First-principles data

Task: estimate the r²SCAN-D4//ωB97X-D3(BJ) result for gaseous CHF2CN (name: difluoroacetonitrile) (remark: not checked against measurements; the ion is at best metastable; a dipole-bound anion wouldn't show in this basis).
Answer: adiabatic EA with a considerably stretched optimized anion 0.16 eV